DFT results

HSE06 gives Cr on Ga's site in β-Ga2O3 (C2/m) (charge +1, spin 1, on the Ga site with 6 O at a mean 2.00 Å, about Cs symmetry, nucleus: O with 1 Cr at 1.85 Å and 2 Ga at 1.89 Å, 1.85 Å from the atom with the most spin) a l = 1 component of the spin population in the atom's PAW sphere of -0.056 electrons.

HSE06 gives a N self-interstitial in wurtzite GaN (P6_3mc) (charge +2, spin 1/2, about C1 symmetry, nucleus: N with 1 N at 1.18 Å and 2 Ga at 2.05 Å, part of the defect, 1.18 Å from the atom with the most spin) a l = 1 component of the spin population in the atom's PAW sphere of 0.160 electrons.